Simulation summary

m-ZrO₂, silicon replacing zirconium, charge state 0, optimized geometry with off-center Si by DFT-r2SCAN => shortest Si–O distance among the neighbors of Si and of its initial site 1.64 angstrom, k_stretch(Si–O) for the O closest to Si among those adjacent to it or to its initial site 20.0 eV/Å², 2nd shortest Si–O distance, counting neighbors of Si and of its unrelaxed position 1.66 angstrom, Si–O stretching force constant for the 2nd nearest O atom among the neighbors of Si and of its initial site 17.7 eV/Å², d(Si–O) for the 3rd closest O neighboring Si or its starting site 1.69 angstrom, longitudinal spring constant between silicon and its 3rd nearest oxygen atom among the neighbors of its relaxed and initial positions 13.5 eV/Å²
α-Ga₂O₃, silicon interstitial, in the q = +4 charge state by DFT-PBEsol => interatomic separation r(Si-O) for the 6 O atoms closest to Si 1.81 angstrom, force constant k of the Si–O stretch (6 nearest O atoms) 5.5 eV/Å², interatomic separation r(Si-Ga) for the 2 Ga atoms closest to Si 2.44 angstrom, force constant k of the Si–Ga stretch (2 nearest Ga atoms) 10.0 eV/Å²